First-principles data

Calculations on an O atom (bonded to 1 In and 2 Ga; 3.46 Å from the defect) at interstitial H (charge +1; as a hydroxyl; nearest metals Ga at 2.5 Å, Zn at 2.7 Å, In at 2.9 Å, Ga at 3.0 Å and In at 3.0 Å) in low-density a-InGaZnO4 model with ρ = 5.24 g·cm⁻³ with LAK on r2SCAN geometries (remark: such values missed their lab check; a learned potential made the glass) yield a ¹⁷O quadrupolar coupling constant C_Q of 5.17 MHz.